Calculated properties

Calculations on the band of the Si-H stretch of SiH2 bonded to C and Si (2 modes per cell) at the reacting site after the step SiH3CH3(g) → SiH2CH3* + H* (at the two atoms of one dimer (bare Si and bare Si)) on bare silicon (001) surface with a 2×1 reconstruction (2.4 nm² supercell) with PBEsol (remark: the product may have lower forms) yield an average bond length for the stretching mode of 1.503 Å.
With rev-vdW-DF2, we obtain for the band of the O-H stretch of hydrogen-bonded OH bonded to Si (the 3rd highest in wavenumber of 3 such; one mode per cell) at the reacting site after the step O-H* + Si(nPr)(OMe)3 → O-Si(nPr)(OMe)2* + MeOH on α-cristobalite SiO₂(101) slab bearing 4.9 single silanols (≡Si-OH) per square nanometer of surface (1.6 nm² supercell) (remark: the product may have lower forms) an average bond length for the stretching mode of 0.998 Å.
Calculations on the band of the C-H stretch of CH3 bonded to O (one mode per cell) at the reacting site after the step O-H* + Hf(MeCp)2Me(OMe) → O-Hf(MeCp)2(OMe)* + CH4 on hydroxylated α-Al2O3(0001), with 15.3 bridging OH per nm² (1.4 nm² cell) with rev-vdW-DF2 (remark: the product may have lower forms) yield an average bond length for the stretching mode of 1.107 Å.
With r²SCAN+rVV10, we obtain for the band of the C-H stretch of CH3 bonded to N (the highest in wavenumber of 3 such; 3 modes per cell) at the reacting site after the step N-H* + Hf(NMe2)4 → N-Hf(NMe2)3* + HNMe2 on β-Si₃N₄(0001) functionalized with NH₂ at 6.0/nm² and NH at 6.0/nm² (1.5 nm² supercell) (remark: the product may have lower forms) an average bond length for the stretching mode of 1.092 Å and a Cartesian IFC between the bonded atoms in the bond direction of 29.5 eV/Å².